At the DFT-HSE06 level, the (Lu$_{\mathrm{Hf}}$ + Va$_{\mathrm{O}}$) complex in m-HfO$_{2}$ (charge 0, spin 1/2, on the O site with 3 Hf at a mean 2.08 Å, about C1 symmetry, nucleus: Hf with 6 O at 2.04 to 2.23 Å, 3.44 Å from the atom with the most spin) shows a net unpaired spin inside the atomic Voronoi polyhedron of 0.208 electrons, a spin-up minus spin-down s occupation in the atom's PAW sphere of 0.003 electrons, a l = 1 component of the spin population in the atom's PAW sphere of 0.006 electrons and a d-orbital spin population in the atom's PAW sphere of 0.090 electrons.
At the PBEsol on HSE06 geometries level, a Cl substitutional on C next to a vanadium substitutional on Si in 4H-SiC (4H polytype, charge +1, spin 3/2, on the quasi-cubic site of C and the quasi-cubic site of Si, about Cs symmetry, nucleus: V with 4 C at 1.98 to 2.43 Å and 1 Cl at 2.35 Å, part of the defect and with the most spin) shows a net unpaired spin inside the atomic Voronoi polyhedron of 1.600 electrons.